Computed values

Q: What does PET-OMat-S+D3(BJ) (machine-learned potential) give for CrSiTe3 (R-3, #148) ([1-100] axis strained uniaxially by +2.4%)?
A: The lowest zone-center optical phonon frequency (negative if imaginary) is 80.06 cm^-1.

Q: What does CHGNet 0.3.0 (machine-learned potential) give for BaCrF6 (R-3m, #166)?
A: The lowest zone-center optical phonon frequency (negative if imaginary) is 18.80 cm^-1.